Crystal  Space group  System  Functional  Result
orthorhombic RuIrO<sub>4</sub>  Pmn2<sub>1</sub>  (001)-plane biaxial strain: +1.2%  MS1  elastic strain energy 3.131 meV atom⁻¹; average in-plane normal stress (+ tensile, − compressive) 4.070 GPa
tetragonal GdPd<sub>2</sub>Si<sub>2</sub>  I4/mmm  under uniaxial strain of -1.5% in the [001] direction  r2SCAN  DOS near E<sub>F</sub> (about ±0.2 eV) 0.450 states/eV per atom; DOS spin polarization near E<sub>F</sub> -10.05 %; largest single-site spin moment (m<sub>max</sub>) 6.821 μ_B; elastic strain energy 1.507 meV atom⁻¹; uniaxial normal stress (compression negative) -1.789 GPa
Nb2Ti2BiSb  I4mm  on the lattice of Zr2Ti2BiSb  PBEsol  mean nearest-neighbour (NN) spacing 2.843 Å; average distance from the Nb site to its 5 nearest neighbors 2.895 Å
tetragonal Fe<sub>3</sub>CoPtNi  P4mm  -  PBEsol  DOS near E<sub>F</sub> (about ±0.2 eV) 0.970 states/eV per atom; DOS spin polarization near E<sub>F</sub> -63.81 %; largest single-site spin moment (m<sub>max</sub>) 2.745 μ_B